Task: estimate the G₀W₀@r²SCAN, with spin-orbit coupling where it matters, at 300 K result for Y<sub>2</sub>MoO<sub>6</sub> [Ccce, orthorhombic] (start: r²SCAN, carriers: holes).
Answer: m*<sub>DOS</sub> (holes, G0W0) 9.05 m₀

Q: What does G₀W₀@r²SCAN, with spin-orbit coupling where it matters, at 300 K give for Ra<sub>4</sub>ZrTi<sub>2</sub>SnO<sub>12</sub> [R-3m, rhombohedral] (start: r²SCAN, carriers: holes)?
A: The m*<sub>DOS</sub> (holes, G0W0) is 1.62 m₀.

Q: What does G₀W₀@r²SCAN, with spin-orbit coupling where it matters, at 300 K give for W7Te12S14 [P3] (start: r²SCAN, carriers: holes)?
A: The m*<sub>DOS</sub> (holes, G0W0) is 4.02 m₀.

Task: estimate the G₀W₀@r²SCAN, with spin-orbit coupling where it matters, at 300 K result for chalcopyrite ZnGeSb2 [I-42d].
Answer: m*<sub>DOS</sub> (holes, G0W0) 0.28 m₀